crystal; space group; case; method; remark; result
Ba2SrTe3; P-3m1; -; HSE06+SOC; -; intrinsic carrier density at 900 K 2.7e+14 cm^-3
intermetallic Co5Ir; Pmmn; -; r²SCAN+SOC; -; "orbital magnetic moment of iridium with spins along the b axis 0.140 μ_B; iridium orbital moment m_orb for S ∥ c 0.138 μ_B"
intermetallic Sr2InGa; P21/m; -; DFT-r2SCAN; -; "Vzz(In) 11.9 ×10²¹ V/m²; In-site field-gradient asymmetry parameter 0.46; absolute value of the nuclear quadrupole coupling constant of indium 222 MHz; highest NQR transition frequency for In 36.3 MHz; Vzz(Ga) 7.06 ×10²¹ V/m²; Ga-site field-gradient asymmetry parameter 0.18"
M'-lutetium tantalate; P2/c; substitutional Cl impurity at the O site, 4g position, fractional coordinates 0.25, 0.08, 0.59, growth environment where the defect forms most readily; r²SCAN with HSE06 band edges; further charges may be stable; midgap formation energy 1.01 eV
barium lutetium ruthenium oxide Ba2LuRuO6; Fm-3m; -; r²SCAN+SOC; -; "ruthenium orbital moment m_orb for S ∥ c -0.022 μ_B; ruthenium orbital moment m_orb for S ∥ a -0.020 μ_B"
intermetallic Ni3Pt2; P-1; -; r²SCAN+SOC; -; "magnetic anisotropy energy density 0.74 MJ/m³; MCA energy 0.098 meV per magnetic atom; magnetocrystalline anisotropy field μ₀H_A 3.1 T; magnetic hardness parameter κ 1.63; upper bound on (BH)_max 70 kJ/m³"
silver nickel selenide AgNiSe2; R-3m; -; r²SCAN+SOC; -; "selenium orbital moment m_orb for S ∥ c 0.007 μ_B; selenium orbital moment m_orb for S ∥ a 0.008 μ_B"
InSe(0001) (P63/mmc)/cubic C(110); -; -; r²SCAN+rVV10 with HSE06 band edges; -; "Ev(InSe) - Ev(C) 0.99 eV; Ec(InSe) - Ec(C) -3.20 eV"
Mg2IrAu; I4/mmm; 193Ir Mössbauer spectrum; DFT-r2SCAN; -; "Ir quadrupole splitting 2.72 mm/s; Vzz(Ir) 17.7 ×10²¹ V/m²; Ir-site field-gradient asymmetry parameter 0.00"
rubidium gold arsenide Rb3Au3As2; R-3m; Mössbauer signal from 197Au nuclei; r²SCAN+rVV10; -; "Au quadrupole splitting -5.10 mm/s; Vzz(Au) -47.9 ×10²¹ V/m²; Au-site field-gradient asymmetry parameter 0.15"
titanium tin oxide Ti2SnO6; P-31m; substitutional Nb impurity at the Ti site, in the growth environment that most promotes this defect; r²SCAN with HSE06 band edges; further charges may be stable; "ΔEf(q = +1) with the Fermi energy at the VBM -2.80 eV; ΔEf(q = 0) with the Fermi energy at the VBM 0.67 eV"
Sn4GeTe4Se; R3m; p-type conduction; r²SCAN+SOC; The undoped crystal's own electrons and holes change the coefficient by 10 μV/K or more up to 10¹⁸ per cm³ at 300 K, up to 10¹⁹ at 600 K and up to 10²⁰ at 900 K, and the second set's often at heavier doping and lower temperature too. Those values, of which some even have their sign reversed, hang on the gap, and on giving electrons and holes the same relaxation time. r2SCAN usually makes a gap too narrow. HSE06 gives these bands a gap of 0.17 eV; thermoelectric power at 900 K and a carrier density of 1e+18 cm⁻³ -15 μV K⁻¹